Calculated properties

1. lone Si ad-atom directly on TaC(100), with no layer in between: r²SCAN+rVV10 adatom–C bond length (shortest) at the lowest-barrier diffusion transition state 2.19 Å, h_TS of the easiest hop (zero at the clean surface's outermost atom) 1.67 Å, Bader charge at the saddle point of the lowest-barrier hop 0.32 e, adatom spin moment magnitude (Hirshfeld) at the lowest-barrier hopping saddle point 0.00 μB
2. α-cristobalite SiO2(101) with 2.4 OSiMe3 and 2.4 OH per nm², C atom (in a molecule with no bond to the surface; bonded to 3 H and N; one of 6 alike) of intact adsorbed SiH(NMe2)3, coverage 0.61 per nm²: r²SCAN ΔSCF on r²SCAN+rVV10 geometries (remark: not checked against measurements; one of several forms of this termination) C 1s core-electron binding energy shift (ΔCEBE) from C attached to 3 H and one N in gaseous (Me2N)3SiH -0.80 eV, C 1s core-level shift in the initial-state approximation, referenced to C bonded to 3 H and N in gaseous HSi(NMe2)3 0.21 eV, final-state (screening) part of the C 1s shift relative to C bonded to 3 H and N in gaseous SiH(NMe2)3 -1.01 eV
3. hydroxylated monoclinic HfO₂(1̄11) surface with terminal and bridging OH densities of 2.3 and 2.3 nm⁻², respectively, reaction O-H* + NiCp2 → O-Ni(C5H5)* + CpH (first ligand exchange), surface supercell of 1.31 nm²: r²SCAN+rVV10 (remark: not checked against measurements) precursor-state adsorption energy before reaction (negative = bound) -0.92 eV, energy change from the separated reactants to the separated products, at the energetically preferred site found -0.10 eV, reaction energy from separated reactants to adsorbed products, before desorption -0.46 eV
4. zinc(II) oxide (space group P6₃mc, #186), Cd on Zn's site at the threading edge (a-type) dislocation, Burgers vector 1/3⟨11-20⟩, line along [0001], glide plane (1-100), core structure: 8 ring, one defect per 10.4 Å of line: DFT (r2SCAN) (remark: this method missed its lab check in Si) E_b to the dislocation (q = 0, E_b > 0 attractive) 0.89 eV
5. first intermediate in the aqueous cleavage of the Si-N bond of Si(NH2)(OH)2-N(SiH3)2 (a cluster model of silicon nitride) by F⁻ with NH4⁺, 3 further explicit waters, etchant at 1 mol/L, its parts already together, associative path; at this point: adduct: ωB97M-V/SMD//B3LYP-D4 WBI of the Si–N bond to the leaving group 0.69, intrinsic atomic orbital (IAO) charge on the Si center 1.84 e, q_IAO(leaving N) -1.34 e, new-bond Si–F Wiberg index 0.49
6. the gas-phase ion-pair formation e⁻ + GaF3(NCMe) → GaF3⁻ + MeCN⁺ + e⁻, NCMe: acetonitrile: CCSD(T)//ωB97X-D3(BJ) (remark: not checked against measurements) E_th (thermochemical, 0 K) 11.55 eV
7. tungsten carbide (space group P6̄m2, #187), Clᵢ diffusion, Cl displacing C from its lattice site at rest, fast-direction diffusivity, near-isotropic: PBEsol + harmonic transition-state theory on rescaled r²SCAN geometries and vibrations (remark: not checked against measurements; the small cell strains the interstitial, raising its energy; the small cell strains the saddle, raising its energy; a lower path may have been missed; most of the impurity would be trapped at vacancies, so a measured diffusivity would be lower) log10 diffusivity (m²/s, T = 100 °C) -70.4, log10 diffusivity (m²/s, T = 400 °C) -42.0, log10 diffusivity (m²/s, T = 800 °C) -28.8, diffusion E_a (local Arrhenius slope, 400 °C) 4.72 eV, base-10 logarithm of the Arrhenius prefactor for diffusion in m²/s at 400 °C -6.6
8. Fe(110) carrying one adatom, reaction Fe(hfac)* + Hhfac(g) → Fe(hfac)2* + 0.5 H2(g) at the added Fe atom (originally bonded to 4 Fe), cell area 1.44 nm²: RPBE//r²SCAN+rVV10 (remark: not checked against measurements; crowded by its periodic images) ΔE_uptake of the ligand -0.79 eV
9. the reaction Ru(tmm)(CO)3* → Ru(CO)3* + tmm* on Al-terminated RuAl(100) precovered with 16.1 H per nm², 1.61 nm² cell, tmm: trimethylenemethane: harmonic transition-state theory on r²SCAN+rVV10//rev-vdW-DF2 (remark: the same calculation in rev-vdW-DF2 missed its lab check on clean surfaces' barriers; DFT didn't follow the whole path; may be too fast, as any rise to the separated fragments isn't counted) decadic logarithm of the forward rate coefficient in s⁻¹ at 200 °C 6.3, decadic logarithm of the forward rate coefficient in s⁻¹ at 300 °C 7.4, decadic logarithm of the forward rate coefficient in s⁻¹ at 400 °C 8.2, log10 of the reactive sticking coefficient at 300 °C, neglecting site blocking by the layer 0.0
10. W_6 cluster on the clean m-WO₃(001) surface, putative global minimum, unreacted with the surface: rev-vdW-DF2 (remark: the same calculation in r2SCAN+rVV10 missed its lab check; may include a change of the surface itself; an atom lies within the surface; includes the cost of raising sunken adatoms to the surface; rests on an intact structure that is metastable against reacting with the surface) energy per atom to break the cluster up completely into isolated adatoms on the surface -0.17 eV, dissociation energy for loss of one atom as an isolated adatom -0.17 eV
11. Si(CH₃)(OH)₂–OSiH₃ + HF₂⁻(aq) (Si–O cleavage, low-k SiCOH cluster model), associative pathway, 2 additional explicit waters, etchant concentration 1 mol/L: r²SCAN-D4/SMD//B3LYP-D4 (remark: this method missed its lab check) activation free energy at 25 °C (largest rise from the reactants or any earlier minimum) 52.4 kJ/mol, log10 of the Eyring rate constant per bond (s⁻¹) at 25 °C and 1 M etchant 3.6
12. silicon vacancy close to the interface between a SiO₂ overlayer and 4H-SiC(112̄0), on the 4H-SiC side, 2.3 Å from interface 1, site with 4 C nearest neighbors: hybrid DFT (HSE06) (remark: one site in one model; the defect moves or rebonds away from this site; a broken-symmetry spin state; this method missed its lab check) vertical (0 → -1) level relative to the valence band maximum of 4H-SiC 2.99 eV, relaxation energy after the vertical transition from charge 0 to -1 0.53 eV, vertical (-1 → 0) level relative to the valence band maximum of 4H-SiC 1.91 eV, relaxation energy after the vertical transition from charge -1 to 0 0.54 eV, ΔQ = (Σ m_i ΔR_i²)^½ between charge states 0 and -1 2.0 amu^½ Å
13. hexagonal lanthanum(III) oxide (space group P3̄m1, #164), Bi_{La} center, total magnetization (μB): 0 for q = 0, 1 for q = -1, metastable minimum for q = 0: DD-r²SCAN (remark: one charge is never the lowest (negative U); the host also self-traps holes; such values missed their lab check) 0 K emission peak width (FWHM) for capture of a VBM hole by the -1 charge state 0.46 eV
14. hexagonal gallium(III) nitride, (Al_{Ga}–Beᵢ) defect complex, charge +2, Cs symmetry, local vibrational mode: the 3rd highest of 10 found about its light atoms: RPBE at r²SCAN's lattice (remark: further local modes may be missing) harmonic vibrational wavenumber 780 cm^-1
15. reaction Ni(Me-amd)2* → Ni(CH3NC(CH3)NCH2)(Me-amd)* + H* on Al/Ni-terminated NiAl(110) precovered with 7.3 CH3 per nm², 1.64 nm² cell, Me-amd: N,N'-dimethylacetamidinate: r²SCAN+rVV10//rev-vdW-DF2 (remark: the same calculation in rev-vdW-DF2 missed its lab check on clean surfaces' barriers; the surface itself rearranges; a bond is so stretched that an adsorbate may be little more than its pieces; the layer rearranges into a higher form than its reference, and a lower one may exist; the barrier may be far too high, as the path may not begin at the reactant's lowest pose) activation energy from the adsorbed reactant 1.54 eV
16. vacant O site in amorphous In₂O₃, sample-averaged: HSE06 (relaxed in HSE06) + transition-state theory with r²SCAN prefactors (remark: a learned potential made the glass; not checked against measurements; some of HISS's saddles weren't converged) log10 of the effective defect diffusivity in cm²/s at 100 °C, Fermi level at the conduction band minimum, including trapping at charge 0 -17.3, log10 of the effective defect diffusivity in cm²/s at 200 °C, Fermi level at the conduction band minimum, including trapping at charge 0 -13.8
17. CH₂C on N-precovered Ir(111) (3.9 N/nm²), A = 1.03 nm²: RPBE//rev-vdW-DF2 (remark: the same calculation in rev-vdW-DF2 missed its lab check on clean surfaces) formation energy w.r.t. CH₄(g) + H₂(g) 2.52 eV, ΔE_ads relative to the clean surface (positive = weaker adsorption) 0.43 eV
18. Mg substituting for Ni at the Σ5 (310)[001] symmetric tilt grain boundary in fluorite NiSi2, one solute atom per 0.92 nm²: DFT-PBEsol (remark: not checked against measurements; may depend strongly on the coverage; the fracture surfaces are metastable; the cut leaves faces that lie above the crystal's plain ones) Rice-Wang ΔW_sep per solute, most favorable free-surface site on either side of the fracture (< 0 embrittling) -1.71 eV
19. beta-gallia (space group C2/m, #12), (Li_{Ga}–V_{O}) defect complex, Ga site with 4 O neighbours at a mean 1.84 Å and O site with 3 Ga neighbours at a mean 1.91 Å, magnetic moment 1 μ_B at q = +1 and 0 μ_B at q = 0: HSE06 + one-dimensional multiphonon theory (remark: the carrier changes its orbital on the way; the host also self-traps holes; from an extrapolated curve; such values missed their lab check badly, and real capture can be far faster) hole trapping cross-section at 300 K, direct multiphonon mechanism, trap charge 0 before capture 8e-15 cm², hole trapping cross-section at 150 K, direct multiphonon mechanism, trap charge 0 before capture 1.3e-14 cm², hole trapping cross-section at 450 K, direct multiphonon mechanism, trap charge 0 before capture 5.9e-15 cm², hole capture coefficient C_p at 300 K by direct multiphonon capture, initial charge state 0 4.8e-08 cm³/s, activation energy of the hole capture cross section near 300 K for charge state 0 -0.02 eV
20. clean amorphous Al₂O₃, Si atom (bonded to 2 H and 2 Cl) of intact adsorbed SiH2Cl2, coverage = 0.90/nm2: r²SCAN ΔSCF on r²SCAN+rVV10 geometries (remark: not checked against measurements; one small patch, and a learned potential made the glass; at best metastable, as a reacted form is lower) Si 2p3/2 core-level shift (CLS) referenced to Si with 2 H and 2 Cl neighbors in the free SiH₂Cl₂ molecule -0.05 eV, initial-state ΔBE of Si 2p3/2 (reference: Si bonded to 2 H and 2 Cl in SiH₂Cl₂ vapor) 0.88 eV, relaxation part of the Si 2p3/2 XPS chemical shift relative to silicon bonded to 2 hydrogen and 2 chlorine atoms in gas-phase SiH₂Cl₂ -0.93 eV
21. N diffusion along the coincidence interface of W(001) with TiN(001), near-coincidence 8:9 cell, rotated through 45°, TiN layer under -0.2% and -0.2% in-plane strain: RPBE (remark: the same calculation in r2SCAN missed its lab check; an idealized interface; metastable, as the host can rebuild around the defect) diffusion activation energy along [010], including any defect formation 2.23 eV, diffusion activation energy along [1̄00], including any defect formation 2.23 eV, activation energy in the easiest direction minus the bulk value 1.56 eV, segregation-corrected activation energy difference, Q_gb + E_seg − Q_bulk (easiest direction) -1.59 eV
22. TiN(111), with a full layer of NH in the places of the next N, etch step *NH + HF(g) → F (on 1 Ti) + *NH-H (HF splitting its H-F bond), 0.93 nm² cell: transition-state theory on rev-vdW-DF2//r²SCAN+rVV10 (remark: not checked against measurements; a lower path may exist; a surface atom is also pulled from its site) lg(r/s⁻¹) per free surface site at 25 °C, starting from the gas at a pressure of 1 Torr -4.5, lg(r/s⁻¹) per free surface site at 250 °C, starting from the gas at a pressure of 1 Torr -1.5, lg(r/s⁻¹) per free surface site at 600 °C, starting from the gas at a pressure of 1 Torr 0.1, log10 of the unimolecular rate constant in s⁻¹ at 25 °C, adsorbed state to transition state -1.0, log10 of the unimolecular rate constant in s⁻¹ at 250 °C, adsorbed state to transition state 4.7, log10 of the unimolecular rate constant in s⁻¹ at 600 °C, adsorbed state to transition state 7.6
23. bare, unpassivated (110) GaAs, F atom (bonded to As of the surface) of reacted XeF2 (split into Xe (with no bond to the surface), F (on Ga) and F (on As)), coverage = 0.74/nm2: r²SCAN ΔSCF on r²SCAN+rVV10 geometries (remark: not checked against measurements; other products may be lower) F 1s BE shift (reference: F attached to Xe in XeF₂ vapor) -1.97 eV, initial-state term of ΔE_B(F 1s) relative to F attached to Xe in XeF₂ gas 0.08 eV, electronic relaxation part of the fluorine 1s XPS shift, referenced to F attached to Xe in XeF₂ vapour -2.05 eV
24. O vacancy near the interface between amorphous Al₂O₃ and monolayer WSe₂, Al₂O₃ on top, within a-Al₂O₃, 4.9 Å beyond interface 2, first shell of 3 Al: r²SCAN+rVV10 (remark: one site in one model; one charge is only metastable; not converged with the cell's size; a lower structure may be missing; the same calculation in HSE06 missed its lab check) thermodynamic charge transition level ε(+2/+1) relative to the valence band maximum of monolayer WSe₂ 1.54 eV
25. initially clean Al(100) after adsorption of 9.4 N atoms per nm², cell area 1.27 nm²: r²SCAN+rVV10 (remark: a rebuilt layer, which a real surface needn't reach; from a provisional projection) mean ICOHP in the starting surface of the aluminum–aluminum back bonds that remain intact, surface Al subsequently bonded to 1 added N -1.76 eV, post-modification mean ICOHP of surviving Al-Al back bonds at surface Al bonded to 1 added N -1.56 eV
26. adsorbate-free Co (0001) facet, Cl atom (bonded to 3 Co of the surface; one of 2 alike) of the adsorbed product of the step SiH2Cl* → SiH2* + Cl* (earlier: SiH2Cl2 dissociates at its bond to Cl), coverage = 1.19/nm2: r²SCAN+rVV10 (remark: the product may have lower forms) minimum adsorbate–substrate bond length d(Cl–Co) 2.30 Å, Cl-Co bond length to surface (max) 2.38 Å, vertical position with respect to the top non-H surface atom prior to adsorption 1.9 Å
27. zinc blende indium(III) arsenide, Co_{In} center, defect charge -1, spin moment 3 μ_B, concentration 1·10²⁰ cm⁻³, neglecting scattering by free electrons and holes: PBEsol (partly with r²SCAN force constants) + T-matrix and Boltzmann transport (remark: the same calculation in r2SCAN missed its lab check on dopants that give free carriers; the defect's scattering is probably a little low; leaves out scattering by the defect's spin or reorientation; the host's gap nearly or wholly closes in this functional) suppression of the phonon thermal conductivity at 300 K 25 %, defect contribution to the thermal resistivity at 300 K 16 m K/kW
28. rutile stannic oxide, Cd_{Sn} center, spin magnetic moments of 2 and 1 μB in charge states 0 and -1, respectively: DD-r²SCAN ΔQ in the one-dimensional configuration coordinate diagram (0/-1) 1.33 amu^½ Å, maximum displacement of any atom between the q = 0 and q = -1 geometries 0.08 Å
29. Ti5Si3 (space group P63/mcm), Br trapped at a vacancy of Ti, the lowest of the inequivalent Ti sites, Br next to 5 Ti and 3 Si: PBEsol on rescaled r²SCAN geometries (remark: not checked against measurements; includes the vacancy's move to another kind of site) binding energy of interstitial bromine to the vacancy excluding ZPE (positive for attraction) 0.33 eV, zero-point-corrected vacancy binding energy E_bind of interstitial Br (ZPE from r2SCAN, positive when binding is favorable) 0.33 eV
30. a single Mo adatom at an A step (with a square microfacet) of Ag(111): transition-state theory on r²SCAN+rVV10 (remark: this method missed its lab check on barriers; the adatom is metastable, as it's lower once it enters or rearranges the surface; the prefactor is assumed, and may be tenfold off) rate constant k(25 °C) per path for descent of the step by the exchange mechanism 3e+07 s⁻¹, rate constant k(100 °C) per path for descent of the step by the exchange mechanism 2.5e+08 s⁻¹, rate constant k(250 °C) per path for descent of the step by the exchange mechanism 2.8e+09 s⁻¹, rate constant k(400 °C) per path for descent of the step by the exchange mechanism 1.1e+10 s⁻¹
31. β-Si3N4(0001) with 6.0 OH and 6.0 NH per nm², etch step (*N)2(*NH)Si(OH) + HF(g) + HF(g) → (*N)(*NH)SiF(OH) + *NH + HF(g) (HF breaking the Si-N back bond (to *N), with a second HF as the proton's relay), 1.50 nm² cell: HSE06-D3(BJ)//r²SCAN+rVV10 (remark: one edge is a state of the slab's back; the surface is metastable, as it has a lower form) calculated pre-reaction bandgap of the thin slab with surface states 5.02 eV, highest occupied level of the slab relative to the vacuum level before reaction -7.26 eV, lowest unoccupied level of the slab relative to the vacuum level before reaction -2.24 eV, calculated electronic gap of the thin product slab (surface states included, no gas-phase products present) 5.01 eV, slab HOMO energy vs. vacuum after reaction, with any gas-phase product removed -7.05 eV, position of the slab's lowest empty electronic level after the step and loss of any gaseous product (vacuum level set to zero) -2.04 eV
32. tungsten (space group Im3̄m, #229), free-standing 1.04 nm diameter [110] nanowire, 24 atoms/cell: DFT (r2SCAN) (remark: magnetic here, unlike the bulk, perhaps spuriously; another spin state competes; another spin state is nearly tied, and may conduct very differently) Fermi-level DOS per atom 0.589 states/(eV atom)